Calculated properties

r2SCAN+rVV10 predicts that C6H6N2O3 in P-1 has a formation energy of -0.4 eV per atom.